Task: estimate the r2SCAN+rVV10 result for S6 Sc1 Y3 [R3̄, No. 148].
Answer: volume 24 Å³ per atom

Q: What does r2SCAN+U give for Cu4O(PO4)2 [Pnma] (remark: the magnetic order is undecided)?
A: The magnetic moment is 0.1 Bohr magnetons per atom.

Task: estimate the isotropic Eliashberg theory in r2SCAN result for ZrTiN2 [R-3m].
Answer: superconducting Tc within the isotropic approximation to Eliashberg theory 13.0 K

Task: estimate the Boltzmann equation in r2SCAN+D4 result for Se1 Si2 [Cmcm, No. 63].
Answer: coherence fraction κC/(κP + κC) at 300 K from r2SCAN BTE calculations 0.00 % and mean phonon Γ/ω (r2SCAN+vdW, 300 K) 0.6 %